First-principles data

Task: estimate the r²SCAN+rVV10 result for the (221) facet of In32AsP31 [P-43m] (remark: may be polar).
Answer: surface energy 1.11 J/m2